Computed values

r2SCAN gives an O atom (bonded to 2 In and 2 Zn; 3.74 Å from the defect) at interstitial H (charge +1; as a hydroxyl; nearest metals Zn at 2.4 Å, Ga at 2.6 Å, Ga at 2.6 Å, In at 3.1 Å and Zn at 3.2 Å) in amorphous InGaZnO4 of low density (5.53 g/cm³) (remark: such values missed their lab check; a learned potential made the glass; the sign means little, as η is near 1) a ¹⁷O quadrupolar coupling constant C_Q of -1.45 MHz and a quadrupolar asymmetry parameter η_Q of 0.96. r2SCAN gives interstitial C in α-quartz SiO2 in P3221 (charge -1, C1 symmetry, local vibrational mode: the 2nd highest of 2, an asymmetric Si-C-Si stretch, in a phonon gap) (remark: its lab check passed, but had no case like this) a mode frequency (harmonic) of 1013 cm^-1, a harmonic frequency with ¹³C substituted for ¹²C at the defect C atom of 992 cm^-1 and a harmonic frequency with ¹⁸O substituted for ¹⁶O at a nearby O site of 987 cm^-1.